First-principles data

[SevenNet-l3i5 (machine-learned potential)] Sr₂ZrTiO₆ (space group Pmna) (remark: without LO-TO splitting): top zone-centre optical mode = 843 cm-1
[MACE-MPA-0 (machine-learned potential)] GaScO₃ (space group P3m1) (remark: without LO-TO splitting): top zone-centre optical mode = 559 cm-1